Calculated properties

Formula & Symmetry & Case & Functional & Remark & Result \\
\hline
Ge5SSe3Te(11-20) & R3m & t_film = 5.9 Å & HISS & - & calculated energy gap 1.37 eV \\
NiPt9Ta2 & P4/mmm & neutral platinum antisite on the tantalum site (PtTa), cell size N_atoms = 24 & r²SCAN & - & density of states N(E) averaged over approximately E_F ± 0.4 eV 0.795 states/eV per atom; spin polarization near the Fermi level -20.90 %; total spin magnetic moment of the cell 4.252 μB; highest spin magnetic moment among all atomic sites 1.193 μB \\
CuScOS(11-20) & R-3m & t_film = 7.2 Å & HISS & - & ionisation energy 5.95 eV \\
Sb6S4Se2Te3 & Cm & two-dimensional (2D) nanosheet, thickness 1 layer & rVV10 & - & hole eff. mass (directional harmonic avg.) 0.356 m₀ \\
nickel carbodiimide & Cmcm & neutral carbon antisite on the nickel site (CNi), cell size N_atoms = 32 & HSE & - & highest spin magnetic moment among all atomic sites 1.617 μB \\
TiMnAgS4 & Imma & zirconium atom occupying a titanium lattice site (ZrTi), 1-in-4 replacement & HSE12 & doubtful: it relaxed to a cell whose proportions differ from the given one's by over 8% & density of states N(E) averaged over approximately E_F ± 0.4 eV 0.029 states/eV per atom; total spin magnetic moment of the cell 0.000 μB; highest spin magnetic moment among all atomic sites 4.076 μB \\
CaPt4Au8 & C2/m & neutral Au interstitial, 26-atom cell & HSE & - & density of states N(E) averaged over approximately E_F ± 0.4 eV 0.308 states/eV per atom \\
HfWSi & Pnma & (100) surface, 3.4 Å film & GGA-PBEsol & - & work function 3.60 eV \\